Computed values

compound & symmetry & method & remark & result \\
\hline
ordered Hf$_{0.5}$Ti$_{0.5}$Nb & #216 & PBEsol & - & shear elastic modulus 16 GPa; elastic modulus 47 GPa \\
NaFe3(SO4)2(OH)6 & C2 & PBEsol+U & without LO-TO splitting & highest optical phonon frequency at Γ 3385 cm^-1 \\
HoVB$_4$ & #191 & PBEsol & - & crystal density 7.65 g/cc; total DOS at the Fermi energy 0.20 per eV per atom \\
CaTh$_3$P$_3$ & #221 & r2SCAN & - & crystal density 7.17 g/cc; signed distance to the hull of all other phases (positive above) 236 meV per atom; cohesive energy (E$_{coh}$) 5.55 eV per atom; total DOS at the Fermi energy 0.58 per eV per atom \\